DFT results

| formula | case | functional | remark | built-in voltage (top electron barrier minus bottom, at zero displacement field) [V] |
|---|---|---|---|---|
| a shorted capacitor of polar (Pca21) Hf0.5Zr0.5O2 (111) between Ru(0001) electrodes | 6 cation planes thick, ordered alloy, hcp Ru strained to fit the film, abrupt single-domain model, polarization counted from cubic fluorite, with Y in place of all the outermost cations and 1/2 O removed for each outermost cation at its top interface | LDA on r²SCAN+rVV10 geometries | not checked against measurements; such voltages were far off in lab checks, mostly with the wrong sign | 0.40 |
| a shorted capacitor of polar (Pca21) Hf0.5Zr0.5O2 (001) between W(110) electrodes | 8 cation planes thick, ordered alloy, bcc W strained to fit the film, abrupt single-domain model, polarization counted from cubic fluorite, with Ta in place of all the outermost cations and 1/2 O added for each outermost cation at its top interface | PBEsol on r²SCAN+rVV10 geometries | not checked against measurements; such voltages were far off in lab checks, mostly with the wrong sign | -0.17 |
| short-circuited Mo(110)/Pca2_1-Hf0.5Zr0.5O2(001)/Mo(110) heterostructure | ordered-alloy slab of 8 cation planes, bcc Mo strained to fit the slab, abrupt single-domain approximation, polarization with respect to cubic fluorite, 1/2 O introduced per terminating cation at the upper interface | r²SCAN+rVV10 | not checked against measurements; such voltages were far off in lab checks, mostly with the wrong sign | -0.04 |
| shorted metal-ferroelectric-metal structure of Pca2_1 Hf0.5Zr0.5O2(001) with Ti-terminated TiN(111) as top and bottom electrodes | 8 cation planes thick, ordered alloy, rock-salt TiN strained to fit the film, abrupt single-domain model, polarization counted from cubic fluorite, with 1 O added for each outermost cation at its top interface | PBEsol on r²SCAN+rVV10 geometries | not checked against measurements; a band edge is near the Fermi level in r2SCAN+rVV10, so carriers may spill into the film; such voltages were far off in lab checks, mostly with the wrong sign | 0.25 |
| (0001)-oriented wurtzite Al0.67Sc0.33N between shorted (111)-oriented aluminum electrodes | 8 cation planes thick, ordered alloy with zigzag chains of the rarer cation, fcc Al strained to fit the film, abrupt single-domain model, with 2/3 N added for each outermost cation at its top interface | LDA on r²SCAN+rVV10 geometries | not checked against measurements; an electrode reconstructed; such voltages were far off in lab checks, mostly with the wrong sign | -0.03 |